Computed values

At the LAK level, ZrSiC2 [No. 160] shows a directionally averaged hole effective mass (harmonic mean) of 0.760 m0.
According to SevenNet-l3i5 (machine-learned potential), the (100) surface of ordered Sc0.4In0.2Al0.4N [No. 12] (film 17.6 angstroms in thickness) has a γ_surf of 2.10 J/m2.
According to DFT-PBEsol, the (11-20) surface of RuIr [No. 187] (film 8.1 angstroms in thickness) has a mean distance to the closest neighbouring atom of 2.569 Å, a film thickness (nucleus to nucleus) of 6.526 Å and a minimum atomic pair distance r_min of 2.568 Å.
At the revPBE level, the (11-20) surface of Rb2PdC2 [No. 164] (film 10.7 angstroms in thickness) (remark: doubtful: it includes the strain energy of another functional's geometry) shows a γ_surf of 0.24 J/m2.
According to WC, KPb2 [No. 227] (remark: doubtful) has a DOS within ~0.4 eV of EF of 0.669 states/eV per atom.
At the revTPSS level, a substitutional cobalt impurity at the iron site in full-Heusler TaFe2Al (substituted fraction x = 1/16) (remark: doubtful) shows a net spin magnetization integrated over the cell of 1 μ_B.
According to PET-MAD-S 1.6+D3(BJ) (machine-learned potential), a sheet of PbSiCS [R3m] (2 layers) has a cleaving energy of 0.29 J/m2.
According to DFT (LDA), the (100) surface of TaNiAl2 [No. 119] (film 9.4 angstroms in thickness) has a mean distance to the closest neighbouring atom of 2.533 Å, a film thickness (nucleus to nucleus) of 7.750 Å and a minimum atomic pair distance r_min of 2.415 Å.